Computed values

Crystal & Space group & System & Theory & Remark & θ$_{D}$ from elastic constants [K] \\
\hline
monoclinic Sn$_{2}$PbSi$_{5}$ & Cm & - & DFT (LDA) & - & 342.1 \\
hexagonal FeNiAs & P$\bar{6}$2m & - & DFT (PBEsol) & not the ground state & 395.7 \\
trigonal Be$_{2}$CdZnS$_{4}$ & P3m1 & - & DFT (PBEsol) & - & 386.5 \\
cotunnite-type lead dibromide & Pnma & under an applied pressure of 6 GPa & DFT (r2SCAN) & - & 165.7 \\